Computed values

wurtzite AlN with Be on 12.5% of the cation sites and Si on 12.5% of the cation sites, stress-free, one quasi-random Al36Be6Si6N48 cell, single domain by PBEsol (remark: not checked against measurements) → piezoelectric constant e33 1.40 C/m², piezoelectric constant e31 -0.56 C/m², piezoelectric constant e15 -0.30 C/m², piezoelectric constant e31,f of a clamped film -0.98 C/m²